DFT results

copper interstitial close to the SiO2/Si3N4 interface, 0.5 Å into the amorphous SiO2 from interface 2, bonded to 2 N + 2 O at charge +2, bonded to 1 N + 1 O + 2 Si at charge -1 by HSE06 (remark: one site in one model; a metastable level; not converged with the cell's size; this method missed its lab check) → thermodynamic transition level ε(0/-1) relative to the valence band maximum of amorphous Si3N4 2.86 eV, trap level (0/-1) below EC of a-Si3N4 1.58 eV, thermodynamic transition level ε(0/-1) relative to the valence band maximum of amorphous SiO2 5.20 eV, trap level (0/-1) below EC of a-SiO2 2.28 eV
interstitial H near the interface of amorphous Al2O3 on amorphous Si3N4, 1.1 Å into the amorphous Si3N4 from interface 2, bonded to 1 O at charge +1, bonded to 1 Al + 1 Si at charge -1 by HISS (remark: one site in one model; a metastable level in HSE06; the same calculation in HSE06 missed its lab check) → thermodynamic transition level ε(0/-1) relative to the valence band maximum of amorphous Si3N4 1.45 eV